Simulation summary

G0W0 from r2SCAN run on Mo2As (P4/nmm, tetragonal), start: r²SCAN finished: G0W0 quasiparticle lifetime of electrons 2 eV above the Fermi level = 6.1 fs, electron λ_inel (2 eV, G₀W₀) = 1.6 nm, hot-hole lifetime at 2 eV (G0W0) = 6.2 fs, G0W0 hole inelastic mean free path at 2 eV = 1.9 nm, electron λ_inel (5 eV, G₀W₀) = 1.0 nm
G0W0 from r2SCAN run on NiCa2S (Cmcm, orthorhombic), start: r²SCAN finished: G0W0 quasiparticle lifetime of electrons 2 eV above the Fermi level = 4.8 fs, electron λ_inel (2 eV, G₀W₀) = 1.8 nm, hot-hole lifetime at 2 eV (G0W0) = 2.1 fs, G0W0 hole inelastic mean free path at 2 eV = 0.3 nm, electron λ_inel (5 eV, G₀W₀) = 0.6 nm
G0W0 from r2SCAN run on Sn4SbTe7 (P-3m1) finished: G0W0 quasiparticle lifetime of electrons 2 eV above the Fermi level = 14.3 fs, electron λ_inel (2 eV, G₀W₀) = 4.5 nm, electron λ_inel (5 eV, G₀W₀) = 1.5 nm, hot-hole lifetime at 2 eV (G0W0) = 5.5 fs, G0W0 hole inelastic mean free path at 2 eV = 3.6 nm
G0W0 from r2SCAN run on Zr2S3 (R-3, rhombohedral), start: r²SCAN finished: G0W0 quasiparticle lifetime of electrons 2 eV above the Fermi level = 2.4 fs, electron λ_inel (2 eV, G₀W₀) = 0.8 nm, hot-hole lifetime at 2 eV (G0W0) = 15.9 fs, G0W0 hole inelastic mean free path at 2 eV = 4.4 nm, electron λ_inel (5 eV, G₀W₀) = 0.5 nm
G0W0 from r2SCAN run on ordered Ta0.5Nb0.5N (P-6m2, hexagonal) finished: G0W0 quasiparticle lifetime of electrons 2 eV above the Fermi level = 24.0 fs, electron λ_inel (2 eV, G₀W₀) = 14.8 nm, electron λ_inel (5 eV, G₀W₀) = 1.5 nm, hot-hole lifetime at 2 eV (G0W0) = 14.6 fs, G0W0 hole inelastic mean free path at 2 eV = 7.0 nm
G0W0 from r2SCAN run on SbTe4 (P21/m) finished: G0W0 quasiparticle lifetime of electrons 2 eV above the Fermi level = 7.9 fs, electron λ_inel (2 eV, G₀W₀) = 5.5 nm, electron λ_inel (5 eV, G₀W₀) = 3.8 nm, hot-hole lifetime at 2 eV (G0W0) = 6.6 fs, G0W0 hole inelastic mean free path at 2 eV = 5.3 nm
G0W0 from r2SCAN run on In2Ti (P6/mmm, hexagonal) finished: G0W0 quasiparticle lifetime of electrons 2 eV above the Fermi level = 2.7 fs, electron λ_inel (2 eV, G₀W₀) = 0.9 nm, electron λ_inel (5 eV, G₀W₀) = 1.2 nm, hot-hole lifetime at 2 eV (G0W0) = 3.9 fs, G0W0 hole inelastic mean free path at 2 eV = 2.5 nm
G0W0 from r2SCAN run on WTi (Fd-3m, cubic) finished: G0W0 quasiparticle lifetime of electrons 2 eV above the Fermi level = 5.2 fs, electron λ_inel (2 eV, G₀W₀) = 3.1 nm, electron λ_inel (5 eV, G₀W₀) = 0.6 nm, hot-hole lifetime at 2 eV (G0W0) = 3.5 fs, G0W0 hole inelastic mean free path at 2 eV = 0.9 nm
G0W0 from r2SCAN run on HfSiTe (P4/nmm) finished: G0W0 quasiparticle lifetime of electrons 2 eV above the Fermi level = 9.0 fs, electron λ_inel (2 eV, G₀W₀) = 3.9 nm, electron λ_inel (5 eV, G₀W₀) = 1.2 nm, hot-hole lifetime at 2 eV (G0W0) = 10.5 fs, G0W0 hole inelastic mean free path at 2 eV = 4.8 nm
G0W0 from r2SCAN run on 1T-IrTe2 finished: G0W0 quasiparticle lifetime of electrons 2 eV above the Fermi level = 13.3 fs, electron λ_inel (2 eV, G₀W₀) = 7.8 nm, electron λ_inel (5 eV, G₀W₀) = 2.2 nm, hot-hole lifetime at 2 eV (G0W0) = 3.6 fs, G0W0 hole inelastic mean free path at 2 eV = 1.0 nm
G0W0 from r2SCAN run on CuS2 (R3m, rhombohedral) finished: G0W0 quasiparticle lifetime of electrons 2 eV above the Fermi level = 4.2 fs, electron λ_inel (2 eV, G₀W₀) = 2.5 nm, electron λ_inel (5 eV, G₀W₀) = 1.9 nm, hot-hole lifetime at 2 eV (G0W0) = 2.7 fs, G0W0 hole inelastic mean free path at 2 eV = 0.7 nm
G0W0 from r2SCAN run on B2 WTa finished: G0W0 quasiparticle lifetime of electrons 2 eV above the Fermi level = 14.3 fs, electron λ_inel (2 eV, G₀W₀) = 9.7 nm, electron λ_inel (5 eV, G₀W₀) = 1.3 nm, hot-hole lifetime at 2 eV (G0W0) = 4.4 fs, G0W0 hole inelastic mean free path at 2 eV = 1.6 nm